Simulation summary

- NiSi2 (Fm-3m), free-standing (111) slab, 1.55 nm thick,, 15 atomic layers, both faces Si-terminated and cut 0.78 Å above the next Ni layer, 300 K, current along [1-21]: PBEsol on rescaled r2SCAN geometries (remark: not checked against measurements) σ/σ_bulk in the constant relaxation time approximation with τ = τ_bulk 0.824
- Si0.5Ge0.5(100)-(2×1), with one Cl on each dimer atom, In atom (in CH3In; bonded to C, and to Cl and Si of the surface) of reacted InMe3 (split into CH3ClIn (with Cl from the slab, on Si) and C2H6 (with no bond to the surface)), coverage 0.82 per nm²: HSE06 ΔSCF on r2SCAN+rVV10 geometries (remark: not checked against measurements; one random arrangement of the alloy; other products may be lower) ΔCEBE(In 3d5/2) relative to In bonded to 3 C in gas-phase InMe3 -0.17 eV
- reaction WOCl4* + Si* → WOCl3* + SiCl* on Si-terminated tetragonal WSi2(112) precovered with 12.1 O per nm², 1.24 nm² cell: harmonic transition-state theory on r2SCAN+rVV10//rev-vdW-DF2 (remark: the same calculation in rev-vdW-DF2 missed its lab check on clean surfaces' barriers; the surface itself rearranges; it may split as it lands; the layer rearranges into a higher form than its reference, and a lower one may exist; the barrier may be far too high, as the path may not begin at the reactant's lowest pose; may include a further rebuilding of the surface; a lower path may have been missed) log10 of the forward rate coefficient in s⁻¹ per surface site at 200 °C, for unit coverages of the reactants -44.8, log10 of the forward rate coefficient in s⁻¹ per surface site at 300 °C, for unit coverages of the reactants -34.8, log10 of the forward rate coefficient in s⁻¹ per surface site at 400 °C, for unit coverages of the reactants -27.8
- H at the coincidence-site interface formed by joining Cu(111) to W(110), one solute atom per 1.11 nm², matched at 10:8 surface cells, rotated by 5.3°, W strained by -0.3% and -2.3%: r2SCAN (remark: not checked against measurements; an idealized interface, with no sites tried inside the W; the conductor would break within itself first) ΔEFS of an interstitial solute, bulk Cu site to Cu fracture surface (negative if bound) -0.76 eV
- W (Im-3m), dissolved Y: optB86b-vdW on r2SCAN geometries (remark: the same calculation in r2SCAN missed its lab check on differences between solutes) equilibrium activation enthalpy of vacancy-assisted diffusion, with its most stable site as the zero of energy 4.70 eV
- amorphous Ta3N5, reaction Ta-N + H2 → Ta-H + H-N of one molecule with one Ta-N bond, at one 2.2 Å bond picked for a low transition state, with the attacked Ta bonded to 6 N, and the leaving N to 4 Ta at angles of 96°, 98° and 160° to the bond: PBE0-D3(BJ) on r2SCAN+rVV10 geometries (remark: a learned potential made the glass; the attacked bond doesn't fully break) calculated Eg(Γ) at the transition state 2.98 eV, calculated Γ-point electronic gap of the cell in the reaction's final state 3.06 eV
- O vacancy near the SiO2/Si(001) interface (model 3), 5.6 Å into the amorphous SiO2 from interface 1: TASK (remark: one site in one model; one charge is only metastable; includes a wider rearrangement of the stack; the same calculation in HSE06 missed its lab check) +2/+1 CTL with respect to the VBM of Si 1.13 eV, +2/0 CTL with respect to the VBM of Si -0.80 eV, +1/0 CTL with respect to the VBM of Si -2.72 eV
- gaseous SiH3(OPh), name: (phenoxy)silane: binary-encounter-Bethe (BEB) theory on G0W0 levels//ωB97X-D3(BJ) (remark: not checked against measurements) ionization rate constant Kiz for Maxwellian electrons at Te = 2 eV 5.8e-16 m³/s, ionization rate constant Kiz for Maxwellian electrons at Te = 3 eV 4.3e-15 m³/s, ionization rate constant Kiz for Maxwellian electrons at Te = 5 eV 2.7e-14 m³/s, ionization rate constant Kiz for Maxwellian electrons at Te = 10 eV 1.4e-13 m³/s
- Pmc21 MgZnO2 doped with 2.6×10^21 cm^-3 W on Zn sites (12.5% substitution), ordered alloy, periodic array of neutral dopants, at the undoped r2SCAN lattice, site symmetry m, no spin-orbit coupling: HSE06 on r2SCAN geometries (remark: not checked against measurements; the host is distorted throughout the cell; another form is close in energy, and other methods may prefer it; the valence band edge is ill-defined) dopant-induced shift ΔE of the lowest-lying sublevel of the majority-spin valence-band edge -0.539 eV, majority-spin spectral weight of the lowest VBM sublevel 15 %, dopant-induced shift ΔE of the second-lowest sublevel of the majority-spin valence-band edge -0.072 eV, majority-spin spectral weight of the second-lowest level of the split valence band edge 40 %
- 4H-SiC, B_C-Ge_Si complex, in its lowest form at each charge: HSE06 (remark: not checked against measurements) Fermi level above EV at which the stable charge state changes between 0 and -1, for a hydrostatic volume change of -1.5% 0.707 eV, Fermi level above EV at which the stable charge state changes between 0 and -1, for a hydrostatic volume change of +1.5% 0.685 eV, Fermi level above EV at which the stable charge state changes between 0 and -1, with -2% biaxial strain in the (001) plane 0.739 eV, Fermi level above EV at which the stable charge state changes between 0 and -1, with +2% biaxial strain in the (001) plane 0.559 eV, (0/-1) charge transition level above the VBM at -1% strain under uniaxial stress along [100], most favorable defect orientation 0.714 eV, (0/-1) charge transition level above the VBM at +1% strain under uniaxial stress along [100], most favorable defect orientation 0.687 eV
- hydroxylated monoclinic HfO2(-111), with 2.3 terminal OH and 2.3 bridging OH per nm², band of the skeletal bend at CH bonded to two C and Hf (the lower in wavenumber of 2 such; 4 modes per cell) at the reacting site after the step O-H* + HfCp2Cl2 → O-Hf(C5H5)2Cl* + HCl, 1.3 nm² cell: r2SCAN+rVV10 (remark: not checked against measurements; the product may have lower forms) infrared band strength per cell for out-of-plane polarisation 3.0 km/mol
- CuAu-ordered GaAlAs2 (P-4m2), Re on Al's site, an ordered alloy: DD-RSH-CAM q_min (lowest stable charge state) -1 e
- Ga7AlAs8 (F-43m), interstitial Li, an ordered alloy: r2SCAN lithium Bader net charge at a total defect charge of +1 0.87 e
- Ge(100)-(2×1), with one SH and one H on each dimer, and every SH on the same side of the row, surface S atom (bonded to Ge, and to In of the adsorbate; accepting an H bond from S; 0.1 Å below the adsorbate-free surface's top heavy atom) beside the adsorbed product of the step S-H* + InMe3 → S-InMe2* + CH4, coverage 0.78 per nm²: HSE06 ΔSCF on r2SCAN+rVV10 geometries (remark: its lab check passed, but had no case like this; the product may have lower forms) S 2p3/2 BE (vs. E_vac of the adsorbate-free surface, one-point calibration to experiment) 165.92 eV
- monoclinic ZrO2, F_O-Nb_Zr complex, charge +1, spin 1/2, on the O site with 3 Zr at a mean 2.09 Å, about C1 symmetry, nucleus: Zr with 7 O at 2.05 to 2.29 Å, 3.37 Å from the atom with the most spin: r2SCAN on HSE06 geometries (remark: hardly checked against measurements for such a metal; the isotropic part is numerically unsure by about 3 MHz; the isotropic part lacks core polarization; in a test radical the isotropic part was over 25% off the all-electron value) isotropic ⁹¹Zr HFCC -6.80 MHz
- ZnSe (F-43m), Se vacancy at the Se-core 30° Shockley partial, Burgers vector 1/6⟨112⟩, line along ⟨110⟩, glide plane (111), lowest core structure found, one defect per 16.0 Å of line: r2SCAN (remark: not checked against measurements) charge transition level ε(+2/0) in the bulk, relative to the VBM 1.04 eV